Within RPBE ΔSCF on r2SCAN+rVV10 geometries, a surface Co atom (bonded to 9 Co, and to O of the adsorbate; 0.1 Å above the adsorbate-free surface's top heavy atom; one of 2 alike) beside the adsorbed product of the step H2O → OH* + H* (H2O dissociates at a bond to H) on clean Co(0001) surface (coverage 1.19 per nm²) (remark: the product may have lower forms; about the mean of a spin-split line) is found to have a binding energy offset of the cobalt 2p3/2 photoemission peak from the substrate's own peak of -0.14 eV.